{"compound": "C2UZr", "space_group": "Fd-3m", "method": "r²SCAN", "volume [Å³/atom]": 14.2}
{"compound": "Al7O12Sc", "space_group": "R3", "method": "r²SCAN", "volume [Å³/atom]": 8.9}
{"compound": "Bi2CuSb2", "space_group": "R-3m", "method": "r²SCAN+D4", "volume [Å³/atom]": 27.8}
{"compound": "Ba2PdRh", "space_group": "Pmma", "method": "r²SCAN", "volume [Å³/atom]": 30.8}
{"compound": "BiO40RhSn14Ti4", "space_group": "P-1", "method": "r²SCANh", "volume [Å³/atom]": 11.7}
{"compound": "Be4Ni5Te", "space_group": "P4/nmm", "method": "r²SCAN", "volume [Å³/atom]": 11.4}
{"compound": "SiI2", "space_group": "Pnma", "method": "r²SCAN+rVV10", "volume [Å³/atom]": 37.2}
{"compound": "Li2N4Zr3", "space_group": "P-3m1", "method": "r²SCAN", "volume [Å³/atom]": 13.5}
{"compound": "NiBO3", "space_group": "R-3", "method": "r²SCAN+U", "volume [Å³/atom]": 8.3}
{"compound": "InZr", "space_group": "P4/mmm", "method": "r²SCAN", "volume [Å³/atom]": 21.9}
{"compound": "GaO2Tl", "space_group": "P41212", "method": "r²SCANh", "volume [Å³/atom]": 16.4}
{"compound": "AgLuNi4", "space_group": "F-43m", "method": "r²SCAN", "volume [Å³/atom]": 13.4}